DFT results

crystal & symmetry & method & result \\
\hline
Cs₂KCuF₆ double perovskite & - & r²SCAN & n(Cs 5p) per atom summed over filled states 5.9; barycentre of the filled part of the Cs 5p band referenced to the valence band edge Ev -4.87 eV; n(K 3p) per atom summed over filled states 6.0; barycentre of the filled part of the K 3p band referenced to the valence band edge Ev -10.14 eV; n(Cu 3d) per atom summed over filled states 8.7; barycentre of the filled part of the Cu 3d band referenced to the valence band edge Ev -2.93 eV \\
MgMnCr2Se6 & R3 & r²SCAN & n(Mn 3d) per atom summed over filled states 5.3; band center ε_3d − EF of occupied Mn states -3.79 eV; n(Cr 3d) per atom summed over filled states 4.7; band center ε_3d − EF of occupied Cr states -2.56 eV; n(Se 4p) per atom summed over filled states 4.7; band center ε_4p − EF of occupied Se states -3.10 eV \\
Zn₄O(AsO₄)₂ & P2₁/c & r²SCAN & n(Zn 3d) per atom summed over filled states 9.9; barycentre of the filled part of the Zn 3d band referenced to the valence band edge Ev -4.30 eV; n(As 4s) per atom summed over filled states 0.5; barycentre of the filled part of the As 4s band referenced to the valence band edge Ev -9.23 eV; n(As 4p) per atom summed over filled states 1.2; barycentre of the filled part of the As 4p band referenced to the valence band edge Ev -5.36 eV \\
Mn₃Pd₁₂Sb & P4/mmm & r²SCAN & n(Mn 3d) per atom summed over filled states 5.4; band center ε_3d − EF of occupied Mn states -2.89 eV; n(Pd 4d) per atom summed over filled states 9.4; band center ε_4d − EF of occupied Pd states -2.71 eV; n(Sb 5s) per atom summed over filled states 1.6; band center ε_5s − EF of occupied Sb states -9.79 eV \\
TlCuTcF₆ & P312 & r²SCAN & n(Tl 6s) per atom summed over filled states 1.9; barycentre of the filled part of the Tl 6s band referenced to the valence band edge Ev -4.62 eV; n(Tl 6p) per atom summed over filled states 0.3; barycentre of the filled part of the Tl 6p band referenced to the valence band edge Ev -6.64 eV; n(Cu 3d) per atom summed over filled states 9.8; barycentre of the filled part of the Cu 3d band referenced to the valence band edge Ev -0.48 eV \\
Ca₂MnIr₃Ge₄ & P4̄m2 & r²SCAN & n(Ge 4p) per atom summed over filled states 3.1; band center ε_4p − EF of occupied Ge states -3.78 eV \\
Ta3TeI7 & P63mc & r2SCAN+rVV10 & n(I 5p) per atom summed over filled states 5.1; barycentre of the filled part of the I 5p band referenced to the valence band edge Ev -3.18 eV \\
BaCaSi & P6̄2m & r²SCAN & n(Ba 5p) per atom summed over filled states 6.0; band center ε_5p − EF of occupied Ba states -13.99 eV; n(Si 3p) per atom summed over filled states 4.4; band center ε_3p − EF of occupied Si states -1.29 eV \\
Ba2PtNpO6 & C2/m & r2SCAN+U & n(Np 5f) per atom summed over filled states 3.6; barycentre of the filled part of the Np 5f band referenced to the valence band edge Ev -2.60 eV; n(O 2p) per atom summed over filled states 4.8; barycentre of the filled part of the O 2p band referenced to the valence band edge Ev -3.60 eV \\
Ta2WRh & P4/mmm & r²SCAN & n(Ta 5d) per atom summed over filled states 3.9; band center ε_5d − EF of occupied Ta states -3.03 eV; n(W 5d) per atom summed over filled states 5.1; band center ε_5d − EF of occupied W states -2.60 eV; n(Rh 4d) per atom summed over filled states 8.2; band center ε_4d − EF of occupied Rh states -3.56 eV \\
TaPd₈Al₂ & Immm & r²SCAN & n(Ta 5d) per atom summed over filled states 3.6; band center ε_5d − EF of occupied Ta states -3.36 eV; n(Pd 4d) per atom summed over filled states 9.3; band center ε_4d − EF of occupied Pd states -3.27 eV; n(Al 3p) per atom summed over filled states 2.1; band center ε_3p − EF of occupied Al states -3.60 eV \\
Lu₂Cu(SO₄)₂(TeO₃)₂ & P1̄ & r2SCAN+U & n(O 2p) per atom summed over filled states 4.9; barycentre of the filled part of the O 2p band referenced to the valence band edge Ev -2.83 eV \\